Calculations on manganese incorporated on the silicon sublattice in CoSi (No. 198) with DFT-r2SCAN (remark: not checked against measurements) yield a formation energy relative to that of Mn's most stable site (extreme Co-rich limit, where a native defect costs no energy) of 0.00 eV, a formation energy relative to that of Mn's most stable site (extreme Si-rich limit, where a native defect costs no energy) of 2.01 eV and a formation energy relative to that of Mn's most stable site (chemical potentials midway between their two extremes) of 0.33 eV.
With DFT-PBEsol, we obtain for the B step edge (close-packed, triangular microfacet) on the (111) face of Al (No. 225) (unreconstructed, monatomic height) (remark: the same calculation in r2SCAN+rVV10 missed its lab check) a step formation energy per length (extrapolated to an isolated step from terraces 5.7 to 15.6 Å wide) of 93.1 meV/Å.
With B2GP-PLYP-D3(BJ)//ωB97X-D3(BJ), we obtain for the dissociative attachment of a free electron to TeO3 (gas phase, products TeO2⁻ and O) (remark: not checked against measurements) a thermochemical threshold energy at 0 K of -0.39 eV.
With ωB97M-V//r²SCAN+rVV10 with a CCSD(T) cluster correction, we obtain for the reaction O-GaEt2* + NH3 → O-GaEt(NH2)* + C2H6 (co-reactant's ligand exchange; following O-H* + GaEt3 → O-GaEt2* + C2H6; the grafted Ga is bonded to one O and one OH of the surface) on α-cristobalite SiO2(101) with 4.9 Q3 silanols (single Si-OH) per nm² (slab model with a 1.63 nm² lateral cell) (remark: not checked against measurements) an adsorption energy before reaction (negative if bound) of -0.99 eV, a reaction energy (from the separated reactants to the separated products) of -0.32 eV, a reaction energy (from the separated reactants to the adsorbed products, before desorption) of -0.64 eV and a desorption energy of the gaseous product of 0.32 eV.
Calculations on gaseous NI (name: nitrogen monoiodide) with binary-encounter-Bethe (BEB) theory on Hartree-Fock orbitals with an ωB97M-V threshold (remark: not checked against measurements; its ionization threshold is unsure) yield a peak total electron-impact ionization cross section of 6.44 Å² and an electron energy at the peak of the ionization cross section of 63 eV.
Calculations on the gas-phase reaction HCl + cyclo[NHSiH2NHSiH2] → NH2SiH2NHSiH2Cl (second reactant: a molecular model of a silazane ring of two Si; surface modeled: silicon nitride) with CCSD(T)//ωB97X-D3(BJ) (remark: not checked against measurements; a structure keeps a stray imaginary mode) yield a reaction enthalpy at 298 K of -130.2 kJ/mol.
With HSE06 on r²SCAN geometries, we obtain for an In atom (neighbours O at 2.10, 2.12, 2.15, 2.16, 2.23 and 2.56 Å; nearest metal Ga at 3.09 Å; 2.56 Å from the defect) at interstitial H (charge +1; as a hydroxyl; nearest metals Zn at 2.5 Å, In at 2.6 Å, Zn at 2.6 Å, In at 2.8 Å and In at 3.0 Å) in amorphous InGaZnO4 of low density (4.75 g/cm³) (remark: such values missed their lab check, which had only other elements; a learned potential made the glass) a quadrupole coupling C_Q of ¹¹⁵In of -198 MHz and a field-gradient asymmetry η of 0.38.
Calculations on a surface O atom (bonded to H and Zn, and to W of the adsorbate; 0.8 Å above the adsorbate-free surface's top heavy atom) beside the adsorbed product of the step O-H* + WF6 → O-WF5* + HF on ZnO(0001) (wurtzite, hydroxylated, 5.6 bridging OH/nm²) (adsorption density 0.92 nm⁻²) with PBEsol ΔSCF on r²SCAN+rVV10 geometries (remark: its lab check passed, but had no case like this; the slab has an unscreened polarization field; the slab's own field lowers the top's lines by roughly 0.2 eV against the substrate's; the product may have lower forms; less sure, as electrons probably drifted into a level that the hole pulls down) yield a core-level O 1s binding energy (from the vacuum level of the adsorbate-free surface, calibrated to one measured line) of 534.71 eV and a core-level O 1s binding-energy shift (relative to the substrate's own line) of 1.18 eV.
With one-shot HSE06 on r²SCAN+rVV10 orbitals and geometries, we obtain for a substrate-free ZrO2 film with a thickness of 8 cation layers, cut parallel to the (101) plane of the polar Pca21 crystal (polar direction c, strained -3% along both in-plane directions, no surface passivation, sides designated by the polarization of the bulk-truncated slab) (remark: not checked against measurements) an energy of the equally strained crystal that it was cut from relative to the bulk monoclinic (P21/c) phase without strain of 134.3 meV per cation.
With DFT-r2SCAN, we obtain for an ordered alloy with indium at a site fraction x = 1/6 on the gallium sublattice of GaN (No. 186) (wurtzite, charge-neutral Ga5InN6 supercell, space group P31m, (10-10)[-12-10] shear, other stress components relaxed) a true shear stress (at 1.4% shear strain) of 1.42 GPa, a true shear stress (at 3.5% shear strain) of 3.51 GPa, a true shear stress (at 7% shear strain) of 6.82 GPa, a true shear stress (at 10.5% shear strain) of 9.90 GPa, a true shear stress (at 14% shear strain) of 12.6 GPa and a true shear stress (at 17.5% shear strain) of 14.8 GPa.
Calculations on a threefold-coordinated Si atom bonded to two Si and one O near the interface in HfO2 on Si(001) with a nitrided SiO2 interlayer (0.4 Å from the bottom SiO2/Si(001) interface (interface 4), on the Si side) with DFT-HSE06 (remark: one site in one model; this method failed its lab check) yield a transition level above valence band of Si (0/-1) of 1.09 eV, a transition level below conduction band of Si (0/-1) of 0.04 eV, a transition level above valence band of amorphous HfO2 (0/-1) of 4.22 eV, a transition level below conduction band of amorphous HfO2 (0/-1) of 1.33 eV, a transition level above valence band of amorphous SiO2 (0/-1) of 5.04 eV and a transition level below conduction band of amorphous SiO2 (0/-1) of 2.43 eV.
Calculations on Al,Ga-codoped polar orthorhombic (Pca2_1) ZrO2 with Al on 3.12% and Ga on 3.12% of the cation sites and compensating vacancies on 1.56% of the O sites (0 GPa, Zr30AlGaO63 quasirandom supercell, single configuration) with r²SCAN+rVV10 (remark: not checked against measurements) yield a Hill bulk modulus of 195 GPa and a Hill shear modulus of 85 GPa.
With r²SCAN on r²SCAN+rVV10 geometries, we obtain for a C atom (bonded to 3 H and N; one of 6 alike) of intact adsorbed ZrCp(NMe2)3 on clean (110) surface of RuAl (adsorption density 1.00 nm⁻²) a Bader charge of C (ground state) of 0.35 e, a Bader charge of C (with the core hole, counting its charge) of -0.78 e, an adsorbate's gain of Bader electrons with the core hole (which overstates the charge transfer) of 0.59 and a range of the initial-state C 1s shifts over the like atoms (highest less lowest) of 0.44 eV.
Calculations on the reaction Ni(PEt3)* + 2 Cl* → Ni vacancy + NiCl2(PEt3)(g) at a top Ni atom (originally bonded to 5 Cl) on (10-14) NiCl2 (periodic surface cell, 1.44 nm² in area) with rev-vdW-DF2//r²SCAN+rVV10 (remark: not checked against measurements; a structure isn't fully relaxed; another spin state is close in energy; its electronic state is in doubt) yield a desorption energy of the etch product of 2.48 eV.
With r²SCAN+rVV10, we obtain for a wurtzite Ga0.67Sc0.33N(0001) capacitor with N-terminated WN(0001) electrodes under short-circuit boundary conditions (film thickness: 8 cation planes, alloy order: zigzag minority-cation chains, electrodes: NiAs-type WN strained to the film, interfaces: abrupt, single domain) (remark: not checked against measurements; an electrode reconstructed) an out-of-plane zero-field polarization of the structure in the film's middle (counted from the layered hexagonal structure) of 112.4 μC/cm², an electric displacement field in the film's middle of 110.9 μC/cm² and an out-of-plane strain in the film's middle (relative to the bulk at the same in-plane lattice) of -0.1 %.
Calculations on a Cl atom (bonded to Ta; Cl-Ta 2.36 Å) of intact adsorbed TaCl5 on pristine α-Al2O3(0001) (adsorption density 0.73 nm⁻²) with r²SCAN ΔSCF on r²SCAN+rVV10 geometries (remark: its lab check passed, but had no case like this) yield a core-level Cl 2p3/2 binding energy (from the vacuum level of the adsorbate-free surface, calibrated to one measured line) of 203.41 eV.
With ωB97X-D3(BJ), we obtain for the gas-phase abstraction Ni(tmeda)Cl2 + SiH3 → Ni(tmeda)Cl + SiH3Cl (tmeda: tetramethylethylenediamine) a Ni-Cl distance (reacting bond in the first reactant) of 2.21 Å, a Ni-Cl Mayer bond order (reacting bond in the first reactant) of 0.83 and a Hirshfeld charge on the Ni in the first reactant of 0.28 e.
With r²SCAN-D4//ωB97X-D3(BJ), we obtain for the gas-phase dissociative electron attachment e⁻ + InMe2(dmp) → InMe2⁻ + dmp (dmp: 3-dimethylaminopropyl) (remark: not checked against measurements) a thermochemical threshold energy at 0 K of 1.77 eV.
With BEEF-vdW on rev-vdW-DF2 geometries, we obtain for an ordered monolayer of the phosphonic acid C10H6F17O3P (R-PO(OH)2 → RPO3* + H2, R = 1H,1H,2H,2H-perfluorodecyl) on (0001) face of bare ruthenium (surface density 2.65 molecules per nm², 1 in each cell) (remark: this kind of calculation missed its lab check; such changes were mostly too negative) a change in work function on coating of 0.90 eV.
Calculations on the reaction BH2(CF3)(g) → BH(CF3)(g) + H(g) with PBE0-D3(BJ)//ωB97X-D3(BJ) (remark: not checked against measurements) yield a bond dissociation energy at 0 K of 4.38 eV.
With r²SCAN+rVV10, we obtain for Sc-doped monoclinic Hf0.5Zr0.5O2 (P21/c) with Sc on 6.25% of cation sites and charge-compensating vacancies on 1.56% of O sites (Hf15Zr15Sc2O63 SQS supercell, one configuration, matched to the polar phase's (111) plane at +1% biaxial strain, own lowest-energy orientation) an effective coordination number of Sc of 6.1, a mean bond length of Sc of 2.121 Å, an effective coordination number of Hf of 6.7, a mean bond length of Hf of 2.117 Å, an effective coordination number of Zr of 6.6 and a mean bond length of Zr of 2.130 Å.
Calculations on hexafluorobutadiene adsorbed on β-Si3N4(0001) with 6.0 NH2 and 6.0 NH per nm² (coverage 0.67 per nm², intact) with rev-vdW-DF2//r²SCAN+rVV10 (remark: not checked against measurements) yield an adsorption energy (negative if bound) of -0.33 eV.
With DFT-HSE06, we obtain for a native phosphorus interstitial in zinc-blende InP (No. 216) (charge 0, spin 1/2, about Cs symmetry, nucleus: In with 4 P at 2.52 to 2.57 Å, 4.12 Å from the atom with the most spin) (remark: the isotropic part lacks core polarization) a principal ¹¹⁵In hyperfine value (smallest in size) of -35.3 MHz, a principal ¹¹⁵In hyperfine value (middle in size) of -37.7 MHz and a principal ¹¹⁵In hyperfine value (largest in size) of -41.5 MHz.
With ωB97X-D3(BJ), we obtain for the gas-phase conversion of ScBr3 to Sc(HCOO)Br2 via protonolysis by HCOOH with release of HBr an activation entropy at 298 K and 1 bar (from separated reactants, singlet path) of -159.6 J/(mol K) and a zero-point contribution to the activation enthalpy (from separated reactants, singlet path) of -10.9 kJ/mol.